DFT results

Formula; Space group; Method; Current spin polarisation (positive for majority spin) [%]; Minimum plasma energy ħω_p over all directions [eV]; Largest principal value of the plasma frequency tensor [eV]; Resistivity–mean free path product [10⁻¹⁶ Ω m²]; ρλ figure of merit along the optimum axis [10⁻¹⁶ Ω m²]; ρλ along the worst axis [10⁻¹⁶ Ω m²]
Tb2Ni2Al; Cmmm, orthorhombic; DFT-r2SCAN; 0.00; 2.97; 5.34; 13.6; 9.5; 26.6
TiCo4Al3; I4/mmm, tetragonal; DFT-r2SCAN; 0.00; 0.77; 4.74; 17.3; 11.7; 379.5
NaCu2Al3; P6/mmm, hexagonal; DFT-r2SCAN; 0.00; 5.49; 6.25; 12.0; 10.8; 12.7
LaRh3Si2; Imma, orthorhombic; DFT-r2SCAN; 0.00; 2.03; 3.34; 39.9; 27.6; 59.7